{"compound": "NbTaPSbS₂", "space_group": "Cm", "system": "superlattice, 1/1 stacking", "method": "PET-OMAD-S (machine-learned potential)", "bulk modulus [GPa]": 90}